formula; system; theory; remark; result
SiO₂/4H-SiC(11̄00) interface; "O atom (bonded to 3 Si at 1.72 to 1.84 Å; 4.8 Å from the defect's centre; 5.9 Å into the amorphous SiO2 from the other interface) at an O vacancy (charge +2; 4.6 Å into the amorphous SiO2 from the interface) in a stack"; PBEsol ΔSCF on HSE06 geometries; "atoms' shifts narrowly missed their lab check; one small model of the interface; atoms move off their sites"; core-hole relaxation contribution to the O 1s chemical shift vs. the defect-free a-SiO₂ interior average -0.32 eV
hydroxylated wz-ZnO(0001) (5.6 μ-OH nm⁻²); "O atom (in C2H5O; bonded to C, and to 3 Zn of the surface) of the adsorbed product of the step OH* + EtOH → OEt* + H2O, areal coverage of 0.92 per square nanometer"; r2SCAN ΔSCF on r2SCAN+rVV10 geometries; "the slab has an unscreened polarization field; the product may have lower forms"; O 1s XPS shift due to final-state effects, measured from the substrate's own peak 0.65 eV